Computed values

Ga2CuS3I (space group P1); r2SCAN; length of lattice vector a 3.740 Å; b 6.640 Å; length of lattice vector c 6.709 Å; calculated density 4.491 g/cm3; mean NN distance 2.325 Å; I–neighbour distance averaged over the 2 closest atoms 2.586 Å
cubic In2Ge2O7, Te(O) (2-fold site), 1 in 28; r2SCAN; length of lattice vector a 9.954 Å; average distance from the dopant site to its 2 nearest neighbors 2.436 Å; per-atom volume change ΔV/V0 6.601 %